Simulation summary

Calculations on a surface Ir atom (bonded to H and 9 Ir, and to Si of the adsorbate; 0.2 Å above the adsorbate-free surface's top heavy atom) beside reacted SiH(NMe2)3 (split into C6H18N3Si (on Ir) and H (on Ir)) on clean Ir(111) (coverage 0.98 per nm²) with r²SCAN on r²SCAN+rVV10 geometries (remark: other products may be lower) yield a Bader charge on Ir in the ground state of -0.58 e and a Bader charge of Ir with the core hole (hole charge included) of -0.68 e.